Be1 Na1 P1 [P4/nmm]
functional: hybrid DFT (HSE06)
magnetic moment per atom: 0.00 μB/atom

C3 O1 Zr4 [Pm-3m]
functional: phonons alone in PBEsol, at 300 K
electron λ_mfp(300 K): 8.0 nm

F6 Sn1 Zn1 [R-3]
functional: DFT (r2SCAN)
maximum zone-center phonon frequency without the nonanalytic correction: 617 cm-1
dominant Raman peak position (120–400 cm⁻¹ window): 212 cm-1
dS/dΩ of the strongest Raman line within 120–400 cm⁻¹: 26.5 10⁻⁹ per cm and steradian
differential Raman cross-section per unit volume summed over all non-LO lines between 120 and 400 cm⁻¹: 44.1 10⁻⁹ per cm and steradian
Raman area ratio A_peak/A_total (strongest peak within 120–400 cm⁻¹ over full spectrum): 23 %

ordered TiNI0.5Br0.5 [Pmm2]
functional: r2SCAN+D4
average volume per atom: 19.7 Å^3/atom